- amorphous InGaZnO₄ (a-InGaZnO₄), O atom (bonded to 2 In and 2 Ga; 3.43 Å from the defect) at interstitial H (charge +1; as a hydroxyl; nearest metals In at 2.5 Å, Ga at 2.6 Å, Ga at 2.7 Å, Zn at 2.7 Å and In at 3.0 Å): LAK on r2SCAN geometries (remark: such values missed their lab check; a learned potential made the glass) ¹⁷O quadrupole coupling C_Q (eQV_zz/h) -2.12 MHz